DFT results

MoTiN₂ [P-6m2, #187], uniaxial [1-100] strain of -2.4%
functional: DFT (PBEsol)
DOS near EF (about ±0.2 eV): 0.554 states/eV per atom
⟨vF⟩: 2.544 10⁵ m/s

NbCo2Pt [P4/mmm]
functional: r2SCAN meta-GGA
DOS near EF (about ±0.2 eV): 0.311 states/eV per atom
⟨vF⟩: 3.841 10⁵ m/s
spin polarisation near the Fermi level: -53.83 %
max. atomic spin moment ms: 0.753 Bohr magnetons

beta′-ZnCu, -3.6% biaxial strain in (110), no Poisson relaxation
functional: DFT (PBEsol)
DOS near EF (about ±0.2 eV): 0.233 states/eV per atom
⟨vF⟩: 13.19 10⁵ m/s
energy relative to the unstrained structure: 36.56 meV atom⁻¹
mean in-plane stress (negative in compression): -14.59 GPa

FeZr₆Te₂ [P-62m, #189]
functional: DFT-LDA
DOS near EF (about ±0.2 eV): 0.903 states/eV per atom

ordered Si₂.₅Ge₀.₅C₂ [Cm, #8], uniaxial [100] strain of +1%
functional: revTPSS
DOS near EF (about ±0.2 eV): 0.108 states/eV per atom

h-Al₂Ti, using the MoAl₂ cell parameters
functional: DFT (PBE)
DOS near EF (about ±0.2 eV): 0.535 states/eV per atom

Pt₂FeMn [I-4m2, #119]
functional: DFT (PBE)
DOS near EF (about ±0.2 eV): 0.689 states/eV per atom
⟨vF⟩: 3.261 10⁵ m/s
spin polarisation near the Fermi level: 54.26 %
max. atomic spin moment ms: 3.524 Bohr magnetons

Zr3CN2 [Immm], +3.6% shear strain between [001] and [010]
functional: DFT (PBEsol)
DOS near EF (about ±0.2 eV): 0.283 states/eV per atom
energy relative to the unstrained structure: 7.389 meV atom⁻¹
stress in shear: 5.408 GPa

CuLiH₂ [P4/mmm, #123]
functional: DFT (PBE)
DOS near EF (about ±0.2 eV): 0.065 states/eV per atom

cobalt monosulfide (CoS) [P4/nmm, #129]
functional: LDA (VWN)
DOS near EF (about ±0.2 eV): 1.072 states/eV per atom
⟨vF⟩: 2.455 10⁵ m/s
spin polarisation near the Fermi level: 7.69 %
max. atomic spin moment ms: 0.122 Bohr magnetons

chromium ditelluride (CrTe₂), freestanding sheet, uniaxially strained by +1.6% along a shortest lattice vector
functional: r2SCAN meta-GGA
DOS near EF (about ±0.2 eV): 0.404 states/eV per atom
spin polarisation near the Fermi level: 50.92 %
max. atomic spin moment ms: 2.994 Bohr magnetons

MnAu2 [I4/mmm]
functional: rSCAN
DOS near EF (about ±0.2 eV): 0.274 states/eV per atom
⟨vF⟩: 9.389 10⁵ m/s
spin polarisation near the Fermi level: -1.28 %
max. atomic spin moment ms: 3.939 Bohr magnetons
measured: ordered moment 3.04 μB (tetragonal, for Mn, 290 K)